Calculated properties

Within PET-OMat-S+D3(BJ) (machine-learned potential), Ga4In3Sb7 (R3m) is found to have a formation enthalpy of -0.04 eV atom⁻¹.

Within PBEsol, Mg2SnGeO6 (C2/m) is found to have an electron band mass of 0.26 m_e.

Within LDA, Rh3P3I5Cl (P31m) is found to have a formation enthalpy of -0.61 eV atom⁻¹.

GaAgAu2 (R-3m) was studied in LDA, where its volume equals 16.3 A^3/atom.